Crystal  Symmetry  System  Theory  Remark  Result
monoclinic ordered In0.25Al0.5Ga0.25P0.75As0.25  Pm  -  DFT-HSE06  -  computed band gap 2.16 eV
monoclinic Ni4Co2La3  C2/m  (010) surface plane, 5.9 Å thick layer  DFT-HSE06  -  computed band gap 0.00 eV
tetragonal AlPd6Mo  P4/mmm  neutral Pd monovacancy (V_Pd) (next to 4 Al and 8 Pd), supercell of 32 atoms  OFR2  -  density of states within about 0.4 eV of the Fermi energy 0.651 states/eV per atom; spin polarization near EF 22.95 %; net spin magnetic moment per cell 3.63 μB; largest local magnetic moment (spin contribution) 0.708 μB
monoclinic Sn8AgPd2  C2/m  (100) surface plane, 8.2 Å thick layer  PET-OMAD-S (machine-learned potential)  -  specific surface energy 0.62 J m-2
tetragonal ScY4As5  I4/m  (100) surface plane, 9.0 Å thick layer  DFT-r2SCAN  -  E_vac − E_VBM 4.15 eV
hexagonal ZnNb4C2P  P-6m2  Au atom occupying a Zn lattice site (Au_Zn), 1 out of 4  HSE12  -  density of states within about 0.4 eV of the Fermi energy 0.216 states/eV per atom
rhombohedral GaAuS2  R-3m  (11-20) surface plane, 3.6 Å thick layer  DFT-HSE06  -  specific surface energy 0.02 J m-2
rhombohedral Bi2ZnK2Cs2  R-3m  -  DFT-PBEsol  -  mean atomic volume 47.8 A^3/atom
tetragonal ordered Hf0.75Zr0.25C  P4/mmm  (110) surface plane, 4.6 Å thick layer  DFT-HSE06  doubtful: it includes the strain energy of another functional's geometry  specific surface energy 1.88 J m-2
orthorhombic ZnNiMg4  Fmmm  Au atom occupying a Zn lattice site (Au_Zn), 1 out of 4  DFT-r2SCAN  -  energy of substitution -1.24 eV
monoclinic BiPd6Mg4Sb  C2/m  -  DFT-r2SCAN  -  mean atomic volume 17.0 A^3/atom
hexagonal GaMg2  P63/mmc  (10-10) surface plane, 10.8 Å thick layer  DFT-HSE06  -  computed band gap 0.00 eV